formula  space group  functional  result
AgCr5S8  P2_1/m  r²SCAN  average QTAIM atomic volume of Ag 23.8 Å3; average QTAIM atomic volume of Cr 9.5 Å3; average QTAIM atomic volume of S 23.0 Å3
NiPt5  Cmmm  r²SCAN  average QTAIM atomic volume of Ni 9.8 Å3; average QTAIM atomic volume of Pt 15.7 Å3
CsLiHgS2  Cmme  r2SCAN+rVV10  average QTAIM atomic volume of Cs 36.9 Å3; average QTAIM atomic volume of Li 3.7 Å3; average QTAIM atomic volume of Hg 25.3 Å3; average QTAIM atomic volume of S 34.3 Å3
Ba2CuPuO6  I4/m  r2SCAN+U  average QTAIM atomic volume of Ba 22.4 Å3; average QTAIM atomic volume of Cu 9.0 Å3; average QTAIM atomic volume of Pu 13.3 Å3; average QTAIM atomic volume of O 13.0 Å3
Sc2MgAl  P4/mmm  r²SCAN  average QTAIM atomic volume of Sc 15.5 Å3; average QTAIM atomic volume of Mg 25.8 Å3; average QTAIM atomic volume of Al 28.5 Å3
MnFe2  Cmcm  r²SCAN  average QTAIM atomic volume of Mn 12.6 Å3; average QTAIM atomic volume of Fe 13.3 Å3
C3H7NS  P2_12_12_1  r2SCAN+rVV10  average QTAIM atomic volume of C 9.6 Å3; average QTAIM atomic volume of H 6.2 Å3; average QTAIM atomic volume of N 11.3 Å3; average QTAIM atomic volume of S 31.1 Å3
Ca2Au3In  Imm2  r²SCAN  average QTAIM atomic volume of Ca 14.6 Å3; average QTAIM atomic volume of Au 30.4 Å3; average QTAIM atomic volume of In 29.7 Å3
Ba2CrZrO6  I4/mmm  r2SCAN+U  average QTAIM atomic volume of Ba 20.9 Å3; average QTAIM atomic volume of Cr 6.9 Å3; average QTAIM atomic volume of Zr 9.9 Å3; average QTAIM atomic volume of O 12.5 Å3
C7H8BrCuNO  P-1  r2SCAN+rVV10  average QTAIM atomic volume of N 12.3 Å3; average QTAIM atomic volume of H 6.0 Å3; average QTAIM atomic volume of Cu 13.3 Å3; average QTAIM atomic volume of C 9.7 Å3; average QTAIM atomic volume of O 12.8 Å3; average QTAIM atomic volume of Br 37.9 Å3
NbMnSn4  P6222  r²SCAN  average QTAIM atomic volume of Nb 16.7 Å3; average QTAIM atomic volume of Mn 14.4 Å3; average QTAIM atomic volume of Sn 25.2 Å3
Ca2Cu5Zn12  R-3m  r²SCAN  average QTAIM atomic volume of Ca 13.7 Å3; average QTAIM atomic volume of Cu 13.9 Å3; average QTAIM atomic volume of Zn 15.7 Å3
Sc2ZrNi4Si4  Immm  r²SCAN  average QTAIM atomic volume of Sc 10.0 Å3; average QTAIM atomic volume of Zr 14.2 Å3; average QTAIM atomic volume of Ni 13.5 Å3; average QTAIM atomic volume of Si 16.5 Å3
ordered HgSe0.75S0.25  Pmn2_1  r2SCAN+rVV10  average QTAIM atomic volume of Hg 26.7 Å3; average QTAIM atomic volume of Se 30.6 Å3; average QTAIM atomic volume of S 26.4 Å3
MnIn2SeS3  P1  r2SCAN+rVV10  average QTAIM atomic volume of Mn 14.5 Å3; average QTAIM atomic volume of In 19.2 Å3; average QTAIM atomic volume of Se 33.3 Å3; average QTAIM atomic volume of S 30.3 Å3
HfNi6Si4  P-6m2  r²SCAN  average QTAIM atomic volume of Hf 13.2 Å3; average QTAIM atomic volume of Ni 11.9 Å3; average QTAIM atomic volume of Si 11.7 Å3
C22H24CuN14O6  P-1  r2SCAN+rVV10  average QTAIM atomic volume of Cu 11.9 Å3; average QTAIM atomic volume of C 8.6 Å3; average QTAIM atomic volume of O 17.3 Å3; average QTAIM atomic volume of N 13.6 Å3; average QTAIM atomic volume of H 5.3 Å3
CaRuPdSi2  I-4m2  r²SCAN  average QTAIM atomic volume of Ca 12.9 Å3; average QTAIM atomic volume of Ru 20.2 Å3; average QTAIM atomic volume of Pd 19.5 Å3; average QTAIM atomic volume of Si 15.9 Å3
Sr3Zn3Ga8  Immm  r²SCAN  average QTAIM atomic volume of Sr 18.3 Å3; average QTAIM atomic volume of Zn 19.0 Å3; average QTAIM atomic volume of Ga 21.8 Å3
Ta2RuPt  I4/mmm  r²SCAN  average QTAIM atomic volume of Ta 13.5 Å3; average QTAIM atomic volume of Ru 17.2 Å3; average QTAIM atomic volume of Pt 19.5 Å3
Hf2Al3  P4/m  r²SCAN  average QTAIM atomic volume of Hf 17.5 Å3; average QTAIM atomic volume of Al 18.3 Å3
ordered Rb1.5Na0.5PaTe3  C2/m  r2SCAN+rVV10  average QTAIM atomic volume of Rb 30.1 Å3; average QTAIM atomic volume of Na 10.5 Å3; average QTAIM atomic volume of Pa 23.8 Å3; average QTAIM atomic volume of Te 52.2 Å3
KNdSiSe4  P2_1  r2SCAN+rVV10  average QTAIM atomic volume of K 22.0 Å3; average QTAIM atomic volume of Nd 20.0 Å3; average QTAIM atomic volume of Si 7.7 Å3; average QTAIM atomic volume of Se 37.0 Å3
C4H9FNO3P  P2_12_12_1  r2SCAN+rVV10  average QTAIM atomic volume of C 7.6 Å3; average QTAIM atomic volume of H 4.7 Å3; average QTAIM atomic volume of P 3.6 Å3; average QTAIM atomic volume of O 17.4 Å3; average QTAIM atomic volume of N 12.4 Å3; average QTAIM atomic volume of F 14.6 Å3
Rb2LiCuCl6  Fm-3m  r²SCAN  average QTAIM atomic volume of Rb 26.4 Å3; average QTAIM atomic volume of Li 3.8 Å3; average QTAIM atomic volume of Cu 9.4 Å3; average QTAIM atomic volume of Cl 29.1 Å3
Ca2Ni3Sn2  Pmma  r²SCAN  average QTAIM atomic volume of Ca 15.0 Å3; average QTAIM atomic volume of Ni 17.1 Å3; average QTAIM atomic volume of Sn 31.2 Å3
HfTa5Mn6  Cmmm  r²SCAN  average QTAIM atomic volume of Hf 12.9 Å3; average QTAIM atomic volume of Ta 14.8 Å3; average QTAIM atomic volume of Mn 14.1 Å3
Sc5Cu2Te  I4/mcm  r²SCAN  average QTAIM atomic volume of Sc 13.7 Å3; average QTAIM atomic volume of Cu 27.4 Å3; average QTAIM atomic volume of Te 37.5 Å3
CeAcSbO2  I4mm  r²SCAN  average QTAIM atomic volume of Ce 19.4 Å3; average QTAIM atomic volume of Ac 23.6 Å3; average QTAIM atomic volume of Sb 43.9 Å3; average QTAIM atomic volume of O 13.6 Å3
Y2Mn3Ge5  Ibam  r²SCAN  average QTAIM atomic volume of Y 15.8 Å3; average QTAIM atomic volume of Mn 13.7 Å3; average QTAIM atomic volume of Ge 21.0 Å3
CuNiMnS4  Imma  r²SCAN  average QTAIM atomic volume of Cu 13.3 Å3; average QTAIM atomic volume of Ni 9.5 Å3; average QTAIM atomic volume of Mn 9.0 Å3; average QTAIM atomic volume of S 20.3 Å3
La2Ni2Cu  P4/mbm  r²SCAN  average QTAIM atomic volume of La 22.1 Å3; average QTAIM atomic volume of Ni 18.4 Å3; average QTAIM atomic volume of Cu 21.8 Å3